First-principles data

crystal & case & theory & remark & result \\
\hline
perovskite SrHfO3 with 1 Ta for Hf and 1 N for O in 8 formula units & lowest arrangement found, stress-free, space group P1, pseudocubic axes a ≤ b ≤ c & DFT-PBEsol & the same calculation in PBEsol on the r2SCAN+rVV10 structure missed its lab check & ion-clamped dielectric constant in the a direction 4.57; b-axis optical permittivity 4.59; high-frequency dielectric constant along c 4.77 \\
amorphous oxide with a metal composition of In:Ga:Zn = 2:1:1 & In atom (neighbours O at 2.11, 2.15, 2.21, 2.21 and 2.22 Å; nearest metal Ga at 3.13 Å; 2.25 Å from the defect) at an O vacancy (charge +1; the missing O was bonded to 3 In and 1 Zn; nearest metals In at 2.0 Å, Zn at 2.1 Å, In at 2.3 Å, In at 2.3 Å and In at 3.7 Å) & HSE06 on r2SCAN geometries & a learned potential made the glass; it may ionize in a larger cell; this form is never the stable one in HSE06 & atomic s spin population ρ$_{s}$ in the PAW sphere 0.023 electrons; atomic p spin population (PAW sphere) 0.016 electrons; local d spin magnetization in the PAW sphere 0.004 electrons \\